Calculated properties

AuCrO4 in P-1 was studied in r2SCAN+U (remark: without scattering by spins), where its lattice thermal conductivity along a at 300 K by the Boltzmann equation in r2SCAN+U equals 10.02 W/(m K), its lattice thermal conductivity along b at 300 K by the Boltzmann equation in r2SCAN+U equals 11.69 W/(m K), its lattice thermal conductivity along c at 300 K by the Boltzmann equation in r2SCAN+U equals 10.23 W/(m K), its lattice thermal conductivity in its best direction at 300 K by the Boltzmann equation in r2SCAN+U equals 15.09 W/(m K) and its mean lattice thermal conductivity with one isotope of each element at 300 K by the Boltzmann equation in r2SCAN+U equals 11.39 W/(m K).
Within r2SCAN+U+rVV10, tetragonal CaCu<sub>2</sub>O<sub>4</sub> in #88 is found to have a lattice thermal conductivity along a at 300 K by the Boltzmann equation in r2SCAN+U of 17.09 W/(m K), a lattice thermal conductivity along b at 300 K by the Boltzmann equation in r2SCAN+U of 17.09 W/(m K), a lattice thermal conductivity along c at 300 K by the Boltzmann equation in r2SCAN+U of 22.28 W/(m K), a share of the heat-carrying phonons' scattering that is by four-phonon collisions at 300 K by the Boltzmann equation in r2SCAN+U of 3.4 %, a free path beyond which half of the heat is carried at 300 K by the Boltzmann equation in r2SCAN+U of 65.6 nm and a mean lattice thermal conductivity with one isotope of each element at 300 K by the Boltzmann equation in r2SCAN+U of 19.08 W/(m K).